We ran r2SCAN+rVV10 on Br-covered Si(111) at 15.6 Br atoms/nm², starting from the clean (2×2) reconstruction with adatoms and rest atoms (1.53 nm² surface cell) (remark: a rebuilt layer, which a real surface needn't reach; from a provisional projection) and found that its mean ICOHP of the intact back bonds to Si before the modification (lifted surface Si bonded to 2 Br of the added atoms) is -4.28 eV and its mean ICOHP of the intact back bonds to Si after the modification (lifted surface Si bonded to 2 Br of the added atoms) is -5.02 eV.

We ran r2SCAN+rVV10 on the reaction Hf-O + CH3OH → Hf-OCH3 + H-O of one molecule with one Hf-O bond in amorphous phase of HfSiO4 (for a single typical 2.19 Å bond, target Hf 7-fold coordinated by O, leaving O attached to 1 Si and 2 Hf at 87° and 136° to the bond) (remark: this method missed its lab check on reaction energies; a learned potential made the glass; other bonds change too; the search is unsure in glasses with a metal; the attacked bond doesn't fully break) and found that its free energy of reaction (each gas at 1 bar, 25 °C) is 0.84 eV, its free energy of reaction (each gas at 1 bar, 400 °C) is 1.59 eV and its free energy of reaction (each gas at 1 bar, 900 °C) is 2.56 eV.

When the recoil ejection of W from the surface of surface obtained by adding 10.6 H atoms per nm² to bare W(110) (one trajectory following a 11.64 eV push of W directly away from the surface along its normal, 10 W-W and 3 W-H bonds holding it, 1.06 Å beneath the uppermost atom, 0.85 nm² cell at 0 K) is calculated with r2SCAN molecular dynamics, the gain in potential energy (at 16.19 fs) is 1.42 eV, the gain in potential energy (at 31.59 fs) is 3.07 eV, the gain in potential energy (at 48.81 fs) is 4.69 eV, the gain in potential energy (at 70.35 fs) is 6.52 eV, the gain in potential energy (at 94.55 fs) is 8.03 eV and the gain in potential energy (at 125.14 fs) is 9.20 eV.

We ran harmonic transition-state theory on optB88-vdW//rev-vdW-DF2 on the elementary step *CHOH → *HCO + *H on tetragonal-phase MoSi2(110) with mixed Mo/Si termination (remark: the same calculation in rev-vdW-DF2 missed its lab check on barriers) and found that its log10 of the forward rate constant in s⁻¹ (200 °C) is 9.7, its log10 of the forward rate constant in s⁻¹ (300 °C) is 10.2, its log10 of the forward rate constant in s⁻¹ (400 °C) is 10.7 and its log10 of the backward rate constant in s⁻¹ (300 °C, per site at unit coverages) is 0.0.

When incoming H atom adsorbed on Ir(211) with 8.2 CH3 per nm² already on the surface (surface cell area 1.09 nm²) is calculated with rev-vdW-DF2, the net Bader charge on the adsorbate is -0.11 e, the work function change on adsorption is 0.01 eV and the highest harmonic wavenumber of the adsorbate is 1469 cm-1.

We ran HSE06 on r2SCAN geometries on Ru interstitial in a-As2Se3 (+3 charge state, Fermi level at the middle of the gap, averaged over supercells using the most stable site in each) (remark: not checked against measurements; a learned potential made the glass; charge or spin leaves the guest in some cells; an electronic state is unsure; the guest binds to a flaw of the glass in some cells) and found that its solution energy (against a free Ru atom) is -3.59 eV.

When Na-In codoped zincblende ZnO with 4.17% and 4.17% of the cations replaced, respectively (0 GPa, Zn44Na2In2O48 quasirandom supercell, single configuration) is calculated with LDA (remark: not checked against measurements), the lattice constant a is 4.525 Å.

We ran ωB97M-V//ωB97X-D3(BJ) on the gas-phase dissociative ionization e⁻ + Co(C2Me2)(CO)2(NO) → Co(C2Me2)(CO)(NO)⁺ + CO + 2 e⁻ (C2Me2: 2-butyne) (remark: not checked against measurements; far from the other functionals; spin-contaminated) and found that its thermochemical threshold energy at 0 K is 7.40 eV.